crystal; space group; case; functional; remark; result
Li5Bi intermetallic; R32, no. 155; Vac_Bi^{0} center, 24-atom cell; DFT (PBEsol); -; electronic density of states near the Fermi level (within about 0.4 eV) 0.425 states/eV per atom
RuAu4 intermetallic; R-3m, no. 166; Pt_Ru center, under +1.5% of biaxial strain in the (0001) plane ({111} on the underlying cubic axes), 14.3% Pt; DFT (r2SCAN); -; "electronic density of states near the Fermi level (within about 0.4 eV) 0.477 states/eV per atom; spin polarization near the Fermi level -16.86 %; net spin magnetization integrated over the cell 9.852 μB; maximum local spin moment 1.467 μB"
ThCr2Si2-type KNi2Se2; -; Vac_Ni^{0} center, 25-atom cell; DFT (PBE); -; electronic density of states near the Fermi level (within about 0.4 eV) 1.093 states/eV per atom
Si4Ge3Sn; P3m1, no. 156; In_Sn center, 1 in 4; DFT (PBEsol); -; electronic density of states near the Fermi level (within about 0.4 eV) 0.096 states/eV per atom
YIn3N4 (yttrium indium nitride); Pm-3m, no. 221; Si_N center (next to 6 In), 1 in 16; DFT (r2SCAN); -; electronic density of states near the Fermi level (within about 0.4 eV) 0.209 states/eV per atom
LiAlPI; R3m, no. 160; Zn_Li center, 14.3% Zn; DFT (PBE); -; electronic density of states near the Fermi level (within about 0.4 eV) 0.188 states/eV per atom
orthorhombic Ag3Sn; -; Zn_Ag center (site 2 of 2), 1 in 24; WC; -; electronic density of states near the Fermi level (within about 0.4 eV) 0.283 states/eV per atom
Nb3CN2; Amm2, no. 38; -; DFT (PBEsol); doubtful: the average over energy may be far from the value at the Fermi level itself, and can even change the other way; electronic density of states near the Fermi level (within about 0.4 eV) 0.413 states/eV per atom